Simulation summary

Compound	Symmetry	Case	Functional	H–H bond length at the defect [Å]
rhombohedral LaAlO3	R-3c	interstitial H next to interstitial H, charge 0, Ci symmetry	PBEsol at r2SCAN's lattice	0.786